With SevenNet-l3i5 (machine-learned potential), we obtain for Cd2MgBeTe4 (P-42m) a B_0 of 39 GPa.
With PBEsol, we obtain for Mg4ZnGa (I422) a B_0 of 48 GPa.
Calculations on AgV3 (Cmmm) with PBEsol yield a B_0 of 175 GPa.
With MACE-MPA-0 (machine-learned potential), we obtain for WIrO5 (Amm2) a B_0 of 159 GPa.
Calculations on RbKS (F-43m) with r2SCAN yield a B_0 of 19 GPa.
With PBEsol, we obtain for ZrMoN2 (Amm2) a B_0 of 300 GPa.
With MACE-MPA-0+D3(BJ) (machine-learned potential), we obtain for Sr4PBiO (I4mm) a B_0 of 44 GPa.
With HSE12, we obtain for Cd3MgSe2Te2 (Amm2) a B_0 of 45 GPa.
With PBEsol, we obtain for NbTi2CN2 (Imm2) a B_0 of 299 GPa.
Calculations on TaHfN (Pmn2_1) with PBEsol yield a B_0 of 243 GPa.
With PET-MAD-S 1.6 (machine-learned potential), we obtain for Nb3V2Ge (Cmmm) a B_0 of 156 GPa.
With PBEsol, we obtain for IrCuY2 (P4/mmm) a B_0 of 110 GPa.